Simulation summary

According to PET-MAD, Sn5Te7 [No. 12] (temperature: 800) has a thermal expansion anisotropy (α_max − α_min along the cell axes) from 300 K to 800 K in MD with a universal potential of 8.5 ppm/K.